First-principles data

Crystal, Symmetry, Method, Result
Ca5Ge6Pd6(110), #229, "RPA, on RPBE's structures", RPA adsorption energy of CO -1.52 eV
NbRh, #123, "PET-MAD, in a cluster expansion on structures that the potential relaxed and DFT didn't", disordering temperature T_dis (MLIP-CE) 2070 K; complete disordering temperature (MLIP-based cluster expansion) 2380 K; proportion of antisites at 1000 K predicted by a cluster expansion of machine learning interatomic potential energies 0.2 %; chemical ordering energy from a cluster expansion fitted to a machine-learning potential 152 meV atom⁻¹
KCu2S3, Cmcm, r2SCAN meta-GGA, formation energy from the elements -0.56 eV/atom
Ac3Se2Sn, #15, r²SCAN+rVV10, calculated energy gap 0.00 eV